* Ir-Co compound Ir₅Co₄ (I4/mmm), (100) surface, 7.8 Å film: r²SCAN+rVV10 (remark: not the ground state) density of states within about 0.2 eV of the Fermi level 1.055 states/eV per atom, spin polarisation near the Fermi level -7.97 %, largest spin moment on one atom 2.156 μB
* (112̄0) Sc₂PBi surface (R3̄m), 7.6 Å film: PBEsol density of states within about 0.2 eV of the Fermi level 0.583 states/eV per atom
* Sc₃S₂ (scandium sulfide) (R3̄m), (112̄0) surface, 7.1 Å film: HSE06 density of states within about 0.2 eV of the Fermi level 0.565 states/eV per atom
* Pt-Au compound Pt₃Au (Pmmm), (110) surface, 9.1 Å film: PBEsol density of states within about 0.2 eV of the Fermi level 1.539 states/eV per atom
* Mg₄Ga₂N (magnesium gallium nitride) (I4₁/amd), (110) surface, 7.5 Å film: mBEEF (remark: doubtful) density of states within about 0.2 eV of the Fermi level 0.409 states/eV per atom
* Ba-Al-Sn compound BaAl₂Sn₂ (P4/nmm), (100) surface, 7.6 Å film: rev-vdW-DF2 (remark: doubtful) density of states within about 0.2 eV of the Fermi level 0.360 states/eV per atom
* PtSeTe (P21/m), (010) surface, 3.9 Å film: LDA+SOC density of states within about 0.2 eV of the Fermi level 0.688 states/eV per atom
* Mo-Mn-Ga compound MoMn₂Ga (Fm3̄m), (110) surface, 8.2 Å film: BEEF-vdW (remark: doubtful) density of states within about 0.2 eV of the Fermi level 1.043 states/eV per atom, spin polarisation near the Fermi level -11.75 %, largest spin moment on one atom 3.386 μB
* TaNbMnB₄ (tantalum niobium manganese boride) (Imm2), (010) surface, 8.0 Å film: r2SCAN density of states within about 0.2 eV of the Fermi level 0.373 states/eV per atom, spin polarisation near the Fermi level 11.47 %, largest spin moment on one atom 3.809 μB
* CoTe (cobalt telluride) (P4/nmm), 2D form, 3 layers: rVV10 density of states within about 0.2 eV of the Fermi level 1.073 states/eV per atom
* Au-Ag compound AuAg₈, (110) thin film, about 12 Å thick ({100} on the underlying cubic axes), with Cd for the outermost Ag: PBEsol density of states within about 0.2 eV of the Fermi level 0.310 states/eV per atom
* (010) Ti₂Nb₂CN₃ surface (C2/m), 4.6 Å film: HSEsol density of states within about 0.2 eV of the Fermi level 0.363 states/eV per atom